DFT results

When the (111) face of SbSe2 (space group C2/m, no. 12) (outermost layer Se, subsurface Se and Sb) is calculated with r²SCAN+rVV10, the outer atoms move out from slab middle (Se) is 0.12 Å. When F on the O site in FNa5O16Pr4Si4 (space group I-4, no. 82) (8g site at (0.2, 0.77, 0.05)) is calculated with r²SCAN with HSE06 band edges, the emission width at 300 K (hole capture at charge -1) is 0.82 eV.